First-principles data

According to RPBE//rev-vdW-DF2, the reaction Ni(EtCp)* → Ni* + (EtCp)* on Al-terminated NiAl(100) (remark: this method puts whole depositions too far uphill) has a Δ_rE for separately adsorbed species of 0.18 eV.

According to RPBE//rev-vdW-DF2, the reaction Hf(HN(CH3)2)(N(CH3)2)2CpN* → Hf(N(CH3)2)2CpN* + HN(CH3)2* on Hf/N-terminated HfN(100) (remark: this method puts whole depositions too far uphill) has a Δ_rE for separately adsorbed species of -0.46 eV.

According to r²SCAN+rVV10, the etch step (*Si)(*SiH)2SiH + F2(g) → (*Si)(*SiH)SiHF + *SiHF (F2 breaking the Si-Si chain bond) on H-terminated Si(110) (one H per surface Si atom) (1.25 nm² cell) (remark: not checked against measurements; the molecule's second half may instead land elsewhere or escape) has a relative energy of the product (separated reactants = 0) of -6.88 eV.

At the PBE0-D3(BJ) on r²SCAN+rVV10 geometries level, the reaction Nb-O + HBr → Nb-Br + H-O of one molecule with one Nb-O bond in a-Nb₂O₅ (at one 2.09 Å bond picked for a low transition state, with the attacked Nb bonded to 5 O, and the leaving O to 2 Nb at an angle of 127° to the bond) (remark: the same calculation in r2SCAN+rVV10 missed its lab check on reaction energies; a learned potential made the glass; other bonds change too; the search is unsure in glasses with a metal; the molecule falls apart with no barrier; the attacked bond doesn't fully break) shows a reaction energy ΔE referenced to the isolated molecule and the bare glass, negative if favorable of -1.08 eV.

At the r²SCAN+rVV10//rev-vdW-DF2 level, the reaction NH3* + I* → NH2* + HI* on Mo(321) precovered with 6.3 I per nm² (1.11 nm² cell) (remark: not checked against measurements; an adsorbed state may be short-lived) shows a Δ_rE for separately adsorbed species of 1.23 eV.

According to RPBE//rev-vdW-DF2, the elementary step Ir(cyclo[C(CH₂CH₂)CHCHCHCH])(CHD)* → Ir(CHD)* + cyclo[C(CH₂CH₂)CHCHCHCH]* over Ir(100) (chd: 1,3-cyclohexadiene) (remark: this method puts whole depositions too far uphill; an adsorbate's ring lies on the surface, and has nearly left its metal) has a Δ_rE for separately adsorbed species of -1.14 eV.

According to rev-vdW-DF2, the bond-breaking step that turns adsorbed SiClCH₃ into adsorbed SiCH₃ plus chlorine adatom on Si/Ti-terminated Ti₅Si₃(0001) (remark: not checked against measurements; the program warned about an electronic state) has a Δ_rE for separately adsorbed species of -1.11 eV.

According to RPBE//r²SCAN+rVV10, the ligand transfer F* + SiCl4 → Cl* + SiFCl3, which hands Cl to a top Al atom (originally bonded to 5 F) on fivefold-coordinated site on the α-AlF₃ (011̄2) surface (1.92 nm² cell) (remark: not checked against measurements; the ligand ends on another atom) has an energy change from the most tightly bound state found to the separated products of 0.08 eV.

According to HSE06-D3(BJ)//r²SCAN+rVV10, the etch step (*Ge)2(*GeF)GeF + F(g) → (*Ge)(*GeF)GeF2 + *Ge• (F• breaking the Ge-Ge back bond) on Ge(100)-(2×1), with one F on each dimer atom (1.28 nm² cell) (remark: not checked against measurements; a structure isn't fully relaxed; its electronic state is in doubt) has an energy of reaction, separated reactants to product of -2.77 eV.

At the rev-vdW-DF2 level, the step N₂H₄* + O* → NH₂NH* + OH* on Ru(0001) with a preadsorbed O coverage of 5.9 nm⁻² (1.02 nm² cell) (remark: not checked against measurements) shows a Δ_rE for separately adsorbed species of -0.10 eV.

At the rev-vdW-DF2 level, the reaction Rh(CH₂CHCH₂)₂* + O* → Rh(CH₂CHCH₂)(CH₂CHCH)* + OH* on the Rh(100) surface (remark: this method puts whole depositions too far uphill) shows a Δ_rE for separately adsorbed species of -0.23 eV.

According to rev-vdW-DF2, the dissociation of adsorbed SiH₂Cl₂ into adsorbed SiHCl₂ and H on the Cl-covered, Si-terminated Mo₃Si(110) surface (8.9 Cl nm⁻²) (1.35 nm² cell) (remark: not checked against measurements; it may split as it lands; the layer rearranges into a higher form than its reference, and a lower one may exist) has a Δ_rE for separately adsorbed species of 0.79 eV.

At the RPBE//rev-vdW-DF2 level, the surface reaction SiHCl₃(ads) → SiHCl₂(ads) + Cl(ads) on Ni/Si-terminated NiSi(111) initially covered with CO at 8.6 per nm² (1.16 nm² cell) (remark: not checked against measurements; the surface itself rearranges; the layer rearranges into a higher form than its reference, and a lower one may exist) shows a Δ_rE for separately adsorbed species of 0.81 eV.

According to r²SCAN on r²SCAN+rVV10 geometries, the reaction Si-O + CH3OH → Si-OCH3 + H-O of one molecule with one Si-O bond in porous organosilicate glass (SiCOH) with two methyl groups to three Si (modelled as Si27C18O45H54) (at one 1.64 Å bond picked for a low transition state, with the attacked Si bonded to 3 O and 1 C, and the leaving O to 2 Si at an angle of 128° to the bond) (remark: the same calculation in r2SCAN+rVV10 missed its lab check on reaction energies; the glass is a bond-switching model) has a reaction energy ΔE referenced to the isolated molecule and the bare glass, negative if favorable of -0.19 eV.

At the RPBE//rev-vdW-DF2 level, the reaction AlH2I* → AlHI* + H* on Al/Cu-terminated η2-CuAl(001) (axes b < c < a) (remark: this method puts whole depositions too far uphill) shows a Δ_rE for separately adsorbed species of 0.26 eV.

According to RPBE//rev-vdW-DF2, the conversion of adsorbed RuH₂(PF₃)₄ and adsorbed hydrogen into adsorbed RuH(PF₃)₄ and adsorbed H₂ on Al/Ru-terminated RuAl(110) (remark: this method puts whole depositions too far uphill; a pose with a barely broken bond is lower) has a Δ_rE for separately adsorbed species of -0.73 eV.

At the optB88-vdW//rev-vdW-DF2 level, the reaction Al(C2H5)3Cl* → Al(C2H5)3* + Cl* on Al-terminated D023-ZrAl3(110) (remark: this method puts whole depositions too far uphill) shows a Δ_rE for separately adsorbed species of -0.31 eV.

According to r²SCAN on r²SCAN+rVV10 geometries, the reaction Ge-Se + HF → Ge-F + H-Se of one molecule with one Ge-Se bond in a-GeSe (at one 2.4 Å bond picked for a low product, with the attacked Ge bonded to 4 Se, and the leaving Se to 2 Ge at an angle of 94° to the bond) (remark: the same calculation in r2SCAN+rVV10 missed its lab check on reaction energies; a learned potential made the glass) has a reaction energy ΔE referenced to the isolated molecule and the bare glass, negative if favorable of -0.13 eV.

According to rev-vdW-DF2//r²SCAN+rVV10, the etch step (*N)2(*NH)Si(NH2) + HF(g) + HF(g) → (*N)2(*NH)SiF + HF(g) + NH3(g) (HF replacing NH2, with a second HF as the proton's relay) on amorphous Si₃N₄ slab bearing 4.3 NH₂ and 4.3 NH per square nanometer of surface (at the Si that starts bonded to N at 1.71, N at 1.71, N at 1.81 and N at 1.85 Å, whose 1.71 Å bond breaks, 1.16 nm² cell) (remark: not checked against measurements; its edge-sharing tetrahedra may be unusually reactive; one patch of a glass that a learned potential made; one site of one small amorphous model; the surface is metastable, as it has a lower form) has an energy of reaction for infinitely separated reactants and products of -0.92 eV.

According to RPBE//rev-vdW-DF2, the reaction Al(Me-amd)I* → Al(Me-amd)* + I* on Al-terminated Ni2Al3(10-11) (Me-amd: N,N'-dimethylacetamidinate) (remark: this method puts whole depositions too far uphill) has a Δ_rE for separately adsorbed species of 0.24 eV.

According to r²SCAN+rVV10, the reaction W(CO)5* → W(CO)4* + CO* (further dissociation; following W(CO)6 → W(CO)5* + CO*; the grafted W is bonded to four W of the surface) on clean tungsten (110) surface (1.13 nm² cell) (remark: not checked against measurements) has a reaction energy (negative = exothermic) of 0.21 eV and a reaction energy to the product, at the best site found of -0.33 eV.

According to rev-vdW-DF2//r²SCAN+rVV10, the reaction H* + H* → H2(g) (recombinative desorption) at two bonded surface atoms (Al-H and As-H) on otherwise clean GaAs(110) (1.35 nm² cell) (remark: not checked against measurements) has a net reaction energy to the desorbed, separated products of 0.17 eV, a reaction energy ΔE before by-product desorption, products adsorbed of 0.11 eV and a desorption energy of the gaseous product of 0.06 eV.

At the rev-vdW-DF2 level, the reaction Co(CH2CHCH2)(CO)3* + H* → Co(CO)3* + CH3CHCH2* on Co(0001) (remark: this method puts whole depositions too far uphill; a ligand is bound by another atom than usual) shows a Δ_rE for separately adsorbed species of -0.21 eV.

According to PBE0-D3(BJ) on r²SCAN+rVV10 geometries, the reaction Hf-O + NH3 → Hf-NH2 + H-O of one molecule with one Hf-O bond in amorphous Hf2Si2O5N2 (at one 1.89 Å bond picked as typical, with the attacked Hf bonded to 3 O and 2 N, and the leaving O to 1 Si and 1 Hf at an angle of 157° to the bond) (remark: the same calculation in r2SCAN+rVV10 missed its lab check on reaction energies; a learned potential made the glass; the search is unsure in glasses with a metal; the attacked bond doesn't fully break) has a reaction energy ΔE referenced to the isolated molecule and the bare glass, negative if favorable of 1.12 eV.